Computed values

PBE0-D3(BJ) on r²SCAN+rVV10 geometries gives one Ne atom in amorphous MgAl2O4 (at one cell's bottleneck, in a ring of 5 Al and 5 O atoms, centred 1.16 Å from the nearest atom of the undisturbed glass, closest contact Ne to Al 2.15 Å) (remark: not checked against measurements; a learned potential made the glass; bonds of the glass change) an activation energy for permeation, from the gas phase to the top of the easiest path through the glass of 2.90 eV and a migration energy E_m (deepest site to the peak of the lowest-barrier path across the glass) of 2.36 eV. rev-vdW-DF2 on r²SCAN+rVV10 geometries predicts that one N2 molecule in non-crystalline InGaZnO4 (at the bottleneck in one periodic cell, closest contact 2.21 Å between N of the gas and O of the glass, opening centred 1.25 Å from the nearest atom of the undisturbed structure) (remark: not checked against measurements; a learned potential made the glass; bonds of the glass change; what the saddle joins is unconfirmed; the barrier is only a lower bound for its path; a lower path may be missing) has an activation energy for permeation, from the gas phase to the top of the easiest path through the glass of 3.81 eV and a migration energy E_m (deepest site to the peak of the lowest-barrier path across the glass) of 3.19 eV.